Simulation summary

1. amorphous phase of InGaZnO4 (270 K/ps quench), Zn atom (bonded to 4 O; 2.97 Å from the defect) at an O vacancy holding one H (charge -1; as H on metal; the missing O was bonded to 1 In and 2 Ga; nearest metals Ga at 1.7 Å, Ga at 1.8 Å, In at 2.5 Å, Ga at 3.4 Å and Zn at 3.4 Å): LAK on r2SCAN geometries (remark: such values missed their lab check; a learned potential made the glass; metals trap two of the electrons, and in HSE06 such forms are almost never as stable as charge +1; includes a lasting rearrangement of the glass) ⁶⁷Zn NMR quadrupolar coupling parameter C_Q 25.4 MHz
2. amorphous InZnO_x (In/Zn = 1/5), Zn atom (bonded to 3 O; to 4 O without the defect; 2.49 Å from the defect) at an O vacancy (charge 0; the missing O was bonded to 4 Zn; nearest metals Zn at 1.4 Å, Zn at 1.7 Å, Zn at 2.1 Å, Zn at 2.5 Å and Zn at 3.6 Å): HSE06 on r2SCAN geometries (remark: such values missed their lab check; a learned potential made the glass) ⁶⁷Zn NMR quadrupolar coupling parameter C_Q 47.0 MHz
3. In-Ga-Zn oxide (amorphous, 2:3:1 metal atomic ratio), Zn atom (bonded to 5 O; to 6 O without the defect; 2.47 Å from the defect) at interstitial H (charge +1; as a hydroxyl; nearest metals Ga at 2.4 Å, In at 2.4 Å, Zn at 2.5 Å, Ga at 2.6 Å and Ga at 2.9 Å): DFT (r2SCAN) (remark: such values missed their lab check; a learned potential made the glass) ⁶⁷Zn NMR quadrupolar coupling parameter C_Q -18.7 MHz, quadrupolar asymmetry parameter ηQ 0.85
4. amorphous In-Zn oxide (In:Zn = 1:2), Zn atom (bonded to 4 O; 2.57 Å from the defect) at interstitial H (charge +1; as a hydroxyl; nearest metals Zn at 2.5 Å, Zn at 2.6 Å, In at 2.6 Å, In at 2.6 Å and Zn at 2.8 Å): DFT (r2SCAN) (remark: such values missed their lab check; a learned potential made the glass) ⁶⁷Zn NMR quadrupolar coupling parameter C_Q 25.3 MHz, quadrupolar asymmetry parameter ηQ 0.61
5. In-Ga-Zn oxide (amorphous, 3:1:2 metal atomic ratio), Zn atom (bonded to 6 O at 2.07 to 2.43 Å), melt-quench model no. 6, without defects: r2SCAN with semicore states (remark: such values missed their lab check; a learned potential made the glass) ⁶⁷Zn NMR quadrupolar coupling parameter C_Q 17.5 MHz
6. amorphous In-Ga-Zn oxide (In:Ga:Zn = 4:2:3), Zn atom (bonded to 4 O; 3.75 Å from the defect) at interstitial H (charge -1; as H on metal; nearest metals Ga at 1.6 Å, Zn at 2.0 Å, In at 2.7 Å, Zn at 3.0 Å and Zn at 3.3 Å): HSE06 on r2SCAN geometries (remark: such values missed their lab check; a learned potential made the glass; usually not the lowest form at this charge) ⁶⁷Zn NMR quadrupolar coupling parameter C_Q 22.6 MHz
7. In-Ga-Zn oxide (amorphous, 1:3:2 metal atomic ratio), Zn atom (bonded to 4 O at 1.96 to 2.04 Å), melt-quench model no. 7, without defects: HSE06 on r2SCAN geometries (remark: such values missed their lab check; a learned potential made the glass) ⁶⁷Zn NMR quadrupolar coupling parameter C_Q 31.2 MHz
8. In-Ga-Zn oxide (amorphous, 4:1:1 metal atomic ratio), Zn atom (bonded to 5 O at 1.97 to 2.28 Å), melt-quench model no. 3, without defects: DFT (r2SCAN) (remark: such values missed their lab check; a learned potential made the glass) ⁶⁷Zn NMR quadrupolar coupling parameter C_Q 32.1 MHz, quadrupolar asymmetry parameter ηQ 0.37
9. amorphous In-Ga-Zn oxide (In:Ga:Zn = 2:1:2), Zn atom (bonded to 4 O; 3.51 Å from the defect) at an O vacancy (charge 0; the missing O was bonded to 2 In and 2 Zn; nearest metals Zn at 1.6 Å, Zn at 1.7 Å, In at 1.9 Å, In at 2.6 Å and Ga at 3.4 Å): LAK on r2SCAN geometries (remark: such values missed their lab check; a learned potential made the glass) ⁶⁷Zn NMR quadrupolar coupling parameter C_Q 17.7 MHz
10. In-Ga-Zn oxide (amorphous, 1:1:4 metal atomic ratio), Zn atom (bonded to 4 O; 3.51 Å from the defect) at an O vacancy holding two H (charge +2; as one H on metal and a hydroxyl; the missing O was bonded to 1 In and 3 Zn; nearest metals Zn at 1.9 Å, Zn at 2.0 Å, Zn at 2.4 Å, In at 2.6 Å and Ga at 3.1 Å): LAK on r2SCAN geometries (remark: such values missed their lab check; a learned potential made the glass) ⁶⁷Zn NMR quadrupolar coupling parameter C_Q -39.9 MHz
11. amorphous InZnO_x (In/Zn = 1/1), Zn atom (bonded to 4 O; 3.42 Å from the defect) at interstitial H (charge +1; as a hydroxyl; nearest metals Zn at 2.5 Å, Zn at 2.5 Å, In at 2.8 Å, In at 2.9 Å and In at 3.1 Å): HSE06 on r2SCAN geometries (remark: such values missed their lab check; a learned potential made the glass) ⁶⁷Zn NMR quadrupolar coupling parameter C_Q -16.8 MHz
12. amorphous In-Ga-Zn oxide (In:Ga:Zn = 1:1:2), Zn atom (bonded to 5 O; 3.22 Å from the defect) at an O vacancy holding two H (charge +2; as one H on metal and a hydroxyl; the missing O was bonded to 2 In and 2 Zn; nearest metals Zn at 1.8 Å, In at 2.1 Å, In at 2.4 Å, Zn at 3.0 Å and Ga at 3.4 Å): DFT (r2SCAN) (remark: such values missed their lab check; a learned potential made the glass) ⁶⁷Zn NMR quadrupolar coupling parameter C_Q -26.4 MHz, quadrupolar asymmetry parameter ηQ 0.64
13. amorphous GaZnO_x (Ga/Zn = 1/1), Zn atom (bonded to 5 O; to 4 O without the defect; 2.44 Å from the defect) at interstitial H (charge -1; as a hydroxyl; nearest metals Ga at 2.2 Å, Ga at 2.4 Å, Zn at 2.4 Å, Zn at 2.6 Å and Zn at 2.7 Å): LAK on r2SCAN geometries (remark: such values missed their lab check; a learned potential made the glass; metals trap two of the electrons, and in HSE06 such forms are almost never as stable as charge +1; includes a lasting rearrangement of the glass) ⁶⁷Zn NMR quadrupolar coupling parameter C_Q 18.9 MHz
14. amorphous GaZnO_x (Ga/Zn = 1/5), Zn atom (bonded to 3 O at 1.85 to 1.91 Å), melt-quench model no. 1, without defects: HSE06 on r2SCAN geometries (remark: such values missed their lab check; a learned potential made the glass) ⁶⁷Zn NMR quadrupolar coupling parameter C_Q 56.0 MHz
15. In-Ga-Zn oxide (amorphous, 1:3:6 metal atomic ratio), Zn atom (bonded to 4 O; 2.98 Å from the defect) at an O vacancy holding one H (charge +1; as H on metal; the missing O was bonded to 1 In and 2 Zn; nearest metals Zn at 1.9 Å, In at 2.1 Å, Zn at 2.4 Å, Zn at 3.0 Å and Zn at 3.0 Å): LAK on r2SCAN geometries (remark: such values missed their lab check; a learned potential made the glass) ⁶⁷Zn NMR quadrupolar coupling parameter C_Q -16.8 MHz
16. In-Ga-Zn oxide (amorphous, 1:2:1 metal atomic ratio), Zn atom (bonded to 4 O at 1.94 to 2.02 Å), melt-quench model no. 3, without defects: DFT (r2SCAN) (remark: such values missed their lab check; a learned potential made the glass; the sign means little, as η is near 1) ⁶⁷Zn NMR quadrupolar coupling parameter C_Q -15.7 MHz, quadrupolar asymmetry parameter ηQ 0.92
17. amorphous GaZnO_x (Ga/Zn = 1/2), Zn atom (bonded to 3 O and 1 H; to 4 O without the defect; 1.76 Å from the defect) at an O vacancy holding one H (charge -1; as H on metal; the missing O was bonded to 1 Ga and 3 Zn; nearest metals Zn at 1.5 Å, Zn at 1.6 Å, Zn at 1.8 Å, Zn at 2.0 Å and Zn at 3.3 Å): DFT (r2SCAN) (remark: such values missed their lab check; a learned potential made the glass; metals trap two of the electrons, and in HSE06 such forms are almost never as stable as charge +1) ⁶⁷Zn NMR quadrupolar coupling parameter C_Q -23.8 MHz, quadrupolar asymmetry parameter ηQ 0.74
18. In-Ga-Zn oxide (amorphous, 5:1:6 metal atomic ratio), Zn atom (bonded to 4 O; to 5 O without the defect; 3.46 Å from the defect) at interstitial H (charge -1; as a hydroxyl; nearest metals In at 2.6 Å, In at 2.7 Å, In at 2.7 Å, Zn at 2.8 Å and Ga at 2.9 Å): DFT (r2SCAN) (remark: such values missed their lab check; a learned potential made the glass; metals trap two of the electrons, and in HSE06 such forms are almost never as stable as charge +1; includes a lasting rearrangement of the glass) ⁶⁷Zn NMR quadrupolar coupling parameter C_Q 24.0 MHz, quadrupolar asymmetry parameter ηQ 0.86
19. amorphous InZnO_x (In/Zn = 1/3), Zn atom (bonded to 4 O; 2.96 Å from the defect) at interstitial H (charge -1; as H on metal; nearest metals Zn at 1.6 Å, Zn at 1.9 Å, In at 2.9 Å, Zn at 3.0 Å and Zn at 3.0 Å): HSE06 on r2SCAN geometries (remark: such values missed their lab check; a learned potential made the glass; usually not the lowest form at this charge) ⁶⁷Zn NMR quadrupolar coupling parameter C_Q -23.6 MHz
20. In-Ga-Zn oxide (amorphous, 2:1:3 metal atomic ratio), Zn atom (bonded to 5 O at 1.94 to 2.43 Å), melt-quench model no. 1, without defects: HSE06 on r2SCAN geometries (remark: such values missed their lab check; a learned potential made the glass) ⁶⁷Zn NMR quadrupolar coupling parameter C_Q -19.9 MHz
21. In-Ga-Zn oxide (amorphous, 3:1:1 metal atomic ratio), Zn atom (bonded to 5 O; 3.90 Å from the defect) at an O vacancy holding one H (charge -1; as H on metal; the missing O was bonded to 2 In and 1 Zn; nearest metals In at 1.6 Å, In at 2.1 Å, In at 2.2 Å, Zn at 2.6 Å and Zn at 3.1 Å): DFT (r2SCAN) (remark: such values missed their lab check; a learned potential made the glass; it may ionize in a larger cell; metals trap two of the electrons, and in HSE06 such forms are almost never as stable as charge +1) ⁶⁷Zn NMR quadrupolar coupling parameter C_Q 24.3 MHz, quadrupolar asymmetry parameter ηQ 0.08